First-principles data

NiFe, film, in (110) orientation,, around 10 Å thick, {110} surface in the parent cubic setting, substitutional Co on the outermost Fe sites
functional: HSE12s
remark: doubtful
work function: 3.98 eV

D022 TaPd3 (#139)
functional: DFT-LDA
density of states within about 0.4 eV of the Fermi level: 0.407 states/eV per atom

MoPt4 (I4/m), (100) surface, 15.5 Å film
functional: r2SCAN meta-GGA
work function: 5.25 eV

Ti2VO6 (P42/mnm), neutral Ti-on-V antisite, 36-atom cell, from the pure elements
functional: vdW-DF2
remark: doubtful: it includes the strain energy of another functional's geometry
formation energy: -1.99 eV

Ca2PN3 (Cmce), (001) surface, 11.2 Å film
functional: HSE06 hybrid DFT
surface energy: 1.18 J/m²

Cs2TeO2F4 (#12), (010) face, slab thickness = 12.5 Å
functional: r²SCAN+D4
calculated band gap: 3.91 eV

TlCdAsBr6 (#149)
functional: r²SCAN+SOC
remark: doubtful
electron effective mass: 0.98 electron masses

Sc2SiSe (#166), (11-20) face, slab thickness = 11.3 Å
functional: DFT (PBEsol)
calculated band gap: 0.00 eV

CdZn4S3Te2 (#44), (010) face, slab thickness = 8.1 Å
functional: HISS+SOC
remark: doubtful: it includes the strain energy of another functional's geometry
surface energy: 0.34 J/m²

SrLaAg2Ge2 (#164)
functional: HSE06 hybrid DFT
remark: doubtful: it includes the strain energy of another functional's geometry
formation energy: -0.57 eV per atom

Li2AuSn2 (#141)
functional: r2SCAN meta-GGA
formation energy: -0.47 eV per atom

Heusler VNi2Ga
functional: r2SCAN meta-GGA
refractive index at 193 nm: 1.678

BaZrP2 (#166), (11-20) face, slab thickness = 5.9 Å
functional: r²SCAN+SOC
density of states within about 0.2 eV of the Fermi level: 0.493 states/eV per atom

Zr3Al2 (#136), (100) face, slab thickness = 3.8 Å
functional: HSE06 hybrid DFT
calculated band gap: 0.00 eV
experiment: bulk Zr3Al2 (P42/mnm): band gap 0 eV (metallic, no gap)

BaPbTi2O6 (#38), Va_Ti (q = 0), 30 atoms per supercell
functional: DFT (PBEsol)
mean outward shift of the defect site's first shell of neighbours: 0.180 Å
largest shift of a host atom: 0.884 Å

Sc2SbS (R3m), neutral S vacancy, 28-atom cell, from the pure elements
functional: SevenNet-l3i5 (machine-learned potential)
formation energy: 4.30 eV

HgZn7S7Te (#6), Va_Zn (q = 0) (site 1 of 7), 32 atoms per supercell
functional: DFT-LDA
largest spin moment on one atom: 0.000 μB

CrGe2 (#62), (001) face, slab thickness = 8.2 Å
functional: DFT (PBEsol)
density of states within about 0.2 eV of the Fermi level: 0.631 states/eV per atom
spin polarisation near the Fermi level: 1.91 %
largest spin moment on one atom: 2.744 μB

SrCaInN (#63), (110) face, slab thickness = 10.6 Å
functional: BLYP
work function: 2.37 eV

In7GaSe8 (Cm)
functional: N12
remark: doubtful: it includes the strain energy of another functional's geometry
formation energy: -0.44 eV per atom

Y3PSb2 (#69)
functional: r2SCAN meta-GGA
density of states within about 0.4 eV of the Fermi level: 0.103 states/eV per atom
shear modulus (Hill average): 45.26 GPa
Young's modulus (Hill average): 111.6 GPa
Poisson's ratio (Hill average): 0.233
longitudinal speed of sound in a polycrystal: 4.891 km/s
transverse speed of sound in a polycrystal: 2.887 km/s

IrCu2Al3 (#123), Va_Cu (q = 0), 24 atoms per supercell
functional: rev-vdW-DF2
density of states within about 0.4 eV of the Fermi level: 0.319 states/eV per atom

Sr3MgAl8 (#160), Tl_Al (site 2 of 4), site fraction 1/32
functional: r²SCAN+D3(BJ)+SOC
remark: doubtful: it includes the strain energy of another functional's geometry
substitution energy: 0.02 eV

Zr6GeBi2 (#189)
functional: HISS
calculated band gap: 0.00 eV